{"compound": "ilmenite cadmium metastannate", "space_group": "R-3", "method": "LDA", "electron effective mass m* [m_0]": 0.18}
{"compound": "Li2O2Pd", "space_group": "Immm", "system": "-2.25% strain applied along the [010] axis", "method": "LAK", "electron effective mass m* [m_0]": 0.96}
{"compound": "ordered Sc0.5Ga0.5N", "space_group": "R-3m", "method": "r2SCAN+rVV10", "electron effective mass m* [m_0]": 0.52}
{"compound": "cubic BaF2", "space_group": "Fm-3m", "method": "PBEsol+D3(BJ)", "electron effective mass m* [m_0]": 0.48}
{"compound": "O3-NaO2Sc", "method": "PBEsol", "remark": "doubtful", "electron effective mass m* [m_0]": 1.11}
{"compound": "boron nitride", "space_group": "F-43m", "system": "(110)-plane biaxial strain: -3%", "method": "GFN1-xTB (tight binding)", "electron effective mass m* [m_0]": 0.71}
{"compound": "titanium orthosilicate", "space_group": "I-4m2", "method": "PBEsol", "remark": "doubtful", "electron effective mass m* [m_0]": 1.06}
{"compound": "zinc-blende ZnS", "space_group": "F-43m", "system": "+1% uniaxial strain along [110]", "observed": "unstrained ZnS (zincblende, F-43m): electron mass = 0.34 m_e (average mass at zone centre)", "method": "PBE+D4+U", "electron effective mass m* [m_0]": 0.19}